* tetragonal AlGa2InP4 (P-42m, tetragonal), mercury substitutional on gallium, 1 in 8: PBEsol (remark: doubtful) energy of substitution 1.69 eV
* rhombohedral MoV7 (R-3m, rhombohedral), iron substitutional on molybdenum, 1 in 4: PBEsol energy of substitution -0.42 eV
* tetragonal ScSiTi (P4/nmm, tetragonal), vanadium substitutional on titanium, 1 in 8: r²SCAN energy of substitution 0.15 eV
* Ir2AuZn4 (Cmmm), Cd substituting for Zn (11-fold site), 1 in 16: vdW-DF-C09 (remark: doubtful: it includes the strain energy of another functional's geometry) energy of substitution 0.58 eV
* perovskite YGaO3 (Pnma), C substituting for O (4-fold site), 1 in 24: HSE06 energy of substitution 8.64 eV
* ZrIr2In (I4/mmm), Sn substituting for In, 1 in 8: PET-OMAD-S (machine-learned potential) energy of substitution -0.20 eV
* In2S3 (R-3c), Te substituting for S, 1 in 24: r2SCAN+D4 energy of substitution 1.33 eV
* tetragonal RhRu4Sc5 (P4/mmm, tetragonal), niobium substitutional on scandium (site 2 of 3), 1 in 20: SevenNet-0 (machine-learned potential) energy of substitution -0.19 eV
* tetragonal Ta2W3 (P4/mmm, tetragonal), titanium substitutional on tungsten (site 3 of 4), 1 in 24: r2SCAN+SOC (remark: doubtful: it includes the strain energy of another functional's geometry) energy of substitution 0.21 eV
* orthorhombic AlGa3In4N8 (Cmm2, orthorhombic), silicon substitutional on indium (site 3 of 3), 1 in 8: vdW-DF3-opt1 (remark: doubtful: it includes the strain energy of another functional's geometry) energy of substitution -1.80 eV
* cubic yttrium hexaboride (Pm-3m, cubic), tungsten substitutional on yttrium, 1 in 4: PBEsol energy of substitution 5.66 eV
* WNi7 (P-6m2), Mn substituting for Ni (site 3 of 3), 1 in 21: r2SCAN+rVV10 (remark: doubtful: the cells may be in different spin or electronic states, so their differences needn't come from the stated change) energy of substitution -0.06 eV
* cubic F6PdSb (Fm-3m, cubic), bismuth substitutional on antimony, 1 in 4: MACE-MPA-0 (machine-learned potential) energy of substitution 0.22 eV
* trigonal CuHfSn (P31m, trigonal), gold substitutional on copper, 1 in 9: HSE06 energy of substitution 0.02 eV
* orthorhombic Cu2MgSe4Sn (Pmn21, orthorhombic), zinc substitutional on copper, 1 in 8: HSE06 energy of substitution 0.23 eV
* orthorhombic CuGeO3 (Pmma), V substituting for Ge, 1 in 8: rVV10 (remark: not the ground state) energy of substitution -2.82 eV
* hexagonal Cu10Sn3 (P63/m, hexagonal), aluminum substitutional on tin, 1 in 6: HSE06 (remark: doubtful) energy of substitution -0.51 eV
* tetragonal As4Hg2SiSn (I-4, tetragonal), lithium substitutional on mercury (site 2 of 2), 1 in 8: PBEsol energy of substitution -0.63 eV
* tetragonal Ag2AsBaBi (P4/nmm, tetragonal), strontium substitutional on barium, 1 in 8: PBEsol energy of substitution 0.32 eV
* Bi2OS2 (Ibam), Pb substituting for Bi, 1 in 12: optB88-vdW energy of substitution 0.46 eV
* hexagonal CHfSZr (P-6m2, hexagonal), selenium substitutional on sulfur (next to 6 Hf), 1 in 8: MS0 (remark: doubtful: it includes the strain energy of another functional's geometry) energy of substitution 0.80 eV
* β-tin(II) tetraborate, zinc substitutional on boron (site 1 of 2), 1 in 16: MS-B86bl (remark: doubtful: it includes the strain energy of another functional's geometry) energy of substitution 4.77 eV
* InAl7As8 (R3m), Ga substituting for Al (site 2 of 7), 1 in 21: r²SCAN energy of substitution 0.38 eV
* tetragonal Al2Ni4ScTi (P4/mmm, tetragonal), cadmium substitutional on aluminum (14-fold site), 1 in 8: LDA (remark: doubtful: it includes the strain energy of another functional's geometry) energy of substitution 1.11 eV